{"compound": "ordered In0.5Al0.5F2", "space_group": "P6_222, No. 180", "method": "DFT-PBE", "volume per atom [A^3/atom]": 25.0}
{"compound": "Tl2CdHfSe4", "space_group": "I-42m", "method": "r2SCAN+rVV10", "volume per atom [A^3/atom]": 27.8}
{"compound": "Fe3Zn", "space_group": "P4/mmm, No. 123", "method": "DFT-r2SCAN", "maximum on-site magnetic moment [μB]": 2.75, "magnetization [T]": 1.88, "Fermi-level spin polarization magnitude [%]": 74, "lowest energy among non-FM spin configurations, referenced to FM [meV per magnetic atom]": 135.1}
{"compound": "SmInSn2", "space_group": "P4/mmm, No. 123", "method": "DFT-r2SCAN", "volume per atom [A^3/atom]": 26.0}
{"compound": "LiH4BO4", "space_group": "P2, No. 3", "method": "r2SCAN+rVV10", "ρ_calc [g/cc]": 1.96, "cohesive energy [eV per atom]": 4.53, "experiment": "LiH4BO4 (Pbca): density = 1.8 g/cm³ (298 K)"}
{"compound": "ordered Mg0.8Cd0.2S", "space_group": "R-3m, No. 166", "method": "DFT-HSE06", "calculated minimum vertical gap between the valence and conduction bands [eV]": 3.49}
{"compound": "USb2O6", "space_group": "C2/m", "method": "r2SCAN+rVV10", "enthalpy of formation [eV per atom]": -2.29}
{"compound": "ordered Cs0.5Rb0.5Au", "space_group": "R-3m, No. 166", "method": "DFT-PBE", "total magnetic moment per atom [μ_B/atom]": 0.00}
{"compound": "Ge2W5As2Te10", "space_group": "P-6m2, No. 187", "method": "DFT-HSE06", "calculated band gap [eV]": 1.10}
{"compound": "Cs7K7As2Te4", "space_group": "P3m1, No. 156", "method": "DFT-PBE", "enthalpy of formation [eV per atom]": -0.72}
{"compound": "Sr4Ni3O9", "space_group": "P-6", "method": "DFT-r2SCAN", "total magnetic moment per atom [μ_B/atom]": 0.00}
{"compound": "RbLiLu2S4", "space_group": "R-3m, No. 166", "method": "DFT-HSE06", "calculated minimum vertical gap between the valence and conduction bands [eV]": 4.05}
{"compound": "RbMnO2", "space_group": "Cmcm, No. 63", "method": "r2SCAN+rVV10", "decomposition energy (negative if stable) [meV per atom]": 57}
{"compound": "Sr2BN2(N3)", "space_group": "P4/mmm, No. 123", "method": "DFT-r2SCAN", "enthalpy of formation [eV per atom]": -0.74}
{"compound": "RbNb3O2N4", "space_group": "P-1, No. 2", "method": "r2SCAN+rVV10", "modulus of rigidity (G) [GPa]": 31.5, "E-modulus [GPa]": 82.9}
{"compound": "TiOF2", "space_group": "P3_121, No. 152", "method": "DFT-r2SCAN", "enthalpy of formation [eV per atom]": -3.56}